NaBrCl2 in #166 by PET-MAD-S 1.6 (machine-learned potential) (remark: doubtful: it relaxed to a cell whose proportions differ from the given one's by over 8%; without LO-TO splitting) → ω_max(Γ) 276 cm^-1
Ti5Ru in #65 by HSE06 (remark: without LO-TO splitting) → ω_max(Γ) 268 cm^-1
Zn2SnTe2Se2 in #3, at 6 GPa by PET-OMat-S (machine-learned potential) (remark: without LO-TO splitting) → ω_max(Γ) 228 cm^-1
InAl2AsSb2 in P3m1, on the lattice of InGa2AsSb2 by r²SCAN (remark: without LO-TO splitting) → ω_max(Γ) 332 cm^-1
K2Na2OSe in P4mm, +0.8% biaxial strain in the (100) plane by r²SCAN (remark: without LO-TO splitting) → ω_max(Γ) 260 cm^-1
Cs2NaLiZn2O4 in #8 by r²SCAN (remark: without LO-TO splitting) → ω_max(Γ) 614 cm^-1
chalcopyrite AgTlSe2 in #122, -0.75% biaxial strain in the (100) plane by r²SCAN (remark: without LO-TO splitting) → ω_max(Γ) 176 cm^-1
BeHg3Te4 in I-42m by r²SCAN (remark: without LO-TO splitting) → ω_max(Γ) 409 cm^-1
SrVF6 in #166, on the lattice of BaVF6 by HSE06 (remark: without LO-TO splitting) → ω_max(Γ) 613 cm^-1
H4GeNCl3 in #146, at 2 GPa by PBEsol+D3(BJ) (remark: without LO-TO splitting) → ω_max(Γ) 3265 cm^-1
HfNbC2 in #187 by MACE-MPA-0 (machine-learned potential) (remark: without LO-TO splitting) → ω_max(Γ) 499 cm^-1
Ga2B4As3Bi3 in #156 by MACE-MPA-0 (machine-learned potential) (remark: without LO-TO splitting) → ω_max(Γ) 463 cm^-1